At the r²SCAN on HSE06 geometries level, Y at the La position complexed with Y at the La position in hexagonal La$_{2}$O$_{3}$ (P$\bar{3}$m1) (charge -1, spin 1/2, about C1 symmetry, nucleus: La with 7 O at 2.35 to 2.89 Å, with the most spin) (remark: the defect's images may have set the spin's place; the isotropic part lacks core polarization) shows an isotropic ¹³⁹La hyperfine coupling a of 0.43 MHz and an axial ¹³⁹La hyperfine coupling b (A∥ = a + 2b) of 5.51 MHz. According to DD-PBE0 on HSE06 geometries, Ti at the Zr position complexed with La at the Zr position in monoclinic ZrO$_{2}$ (P2$_{1}$/c) (charge 0, spin 1/2, about C1 symmetry, nucleus: La with 7 O at 2.24 to 2.50 Å, part of the defect, 4.49 Å from the atom with the most spin) (remark: a lower, rearranged state exists; the isotropic part lacks core polarization) has an isotropic ¹³⁹La hyperfine coupling a of 53.7 MHz and an axial ¹³⁹La hyperfine coupling b (A∥ = a + 2b) of 14.5 MHz. At the r²SCAN on HSE06 geometries level, La at the Zr position complexed with F at the O position in ordered Hf$_{0.5}$Zr$_{0.5}$O$_{2}$ (Pc) (polar orthorhombic phase, Hf and Zr in alternate (001) planes, charge +1, spin 1/2, on the O site with 2 Hf and 1 Zr at a mean 2.11 Å, about C1 symmetry, nucleus: La with 7 O at 2.29 to 2.94 Å and 1 F at 2.47 Å, part of the defect, 2.32 Å from the atom with the most spin) (remark: a lower, rearranged state exists; the isotropic part lacks core polarization) shows an isotropic ¹³⁹La hyperfine coupling a of 114 MHz and an axial ¹³⁹La hyperfine coupling b (A∥ = a + 2b) of 51.6 MHz. According to HSE06, La at the Hf position in orthorhombic HfO$_{2}$ (Pca2$_{1}$) (charge 0, spin 1/2, about C1 symmetry, nucleus: La with 8 O at 2.29 to 2.97 Å, part of the defect, 2.32 Å from the atom with the most spin) (remark: a lower, rearranged state exists; the electron may be partly the host's own; the isotropic part lacks core polarization) has an isotropic ¹³⁹La hyperfine coupling a of 120 MHz and an axial ¹³⁹La hyperfine coupling b (A∥ = a + 2b) of 50.5 MHz.